{"formula": "O at the Σ13 (320)[001] STGB in fcc Cu", "case": "substitutional at the most compressed Cu site, one solute per 0.69 nm²", "xc": "r2SCAN", "remark": "this method missed its lab check", "segregation energy from an interstitial site in bulk Cu (negative if bound) [eV]": -1.02}
{"formula": "interfacial N in the coincidence cell of Cu(111) on Ta-terminated trigonal Ta2N(0001)", "case": "one solute atom per 0.72 nm², with Ta2N strained -1.2% and -1.2% to fit a 13:9 surface-cell match at 13.9° rotation", "xc": "r2SCAN", "remark": "not checked against measurements; an idealized interface, with no sites tried inside the Ta2N", "segregation energy from an interstitial site in bulk Cu (negative if bound) (most stable site) [eV]": -2.63}